[r2SCAN with spin-orbit coupling] Sr4SiAs4 in I-42m: split-off energy of the valence edge in r2SCAN = 0.266 eV, spin splitting at the valence edge in r2SCAN = 0.000 meV, Rashba coefficient of the valence edge in r2SCAN = 0.03 eV Å, spin splitting at the conduction edge in r2SCAN = 1 meV, Rashba coefficient of the conduction edge in r2SCAN = 0.08 eV Å
[r2SCAN with spin-orbit coupling] ordered LiSrSb0.5P0.5 in P-6m2: split-off energy of the valence edge in r2SCAN = 0.416 eV, spin splitting at the valence edge in r2SCAN = 0.000 meV, Rashba coefficient of the valence edge in r2SCAN = 0.00 eV Å, spin splitting at the conduction edge in r2SCAN = 0.000 meV, Rashba coefficient of the conduction edge in r2SCAN = 0.01 eV Å
[r2SCAN with spin-orbit coupling] half-Heusler TiIrSb in F-43m: split-off energy of the valence edge in r2SCAN = 0.509 eV, spin splitting at the valence edge in r2SCAN = 0.000 meV, spin splitting at the conduction edge in r2SCAN = 0.000 meV, Rashba coefficient of the conduction edge in r2SCAN = 0.01 eV Å, valley splitting of the valence edge in r2SCAN = 0.000 meV
[r2SCAN with spin-orbit coupling] cadmium indium selenide CdIn2Se4 in I-42m: split-off energy of the valence edge in r2SCAN = 0.356 eV, spin splitting at the valence edge in r2SCAN = 0.000 meV, Rashba coefficient of the valence edge in r2SCAN = 0.04 eV Å, spin splitting at the conduction edge in r2SCAN = 0.000 meV, Rashba coefficient of the conduction edge in r2SCAN = 0.06 eV Å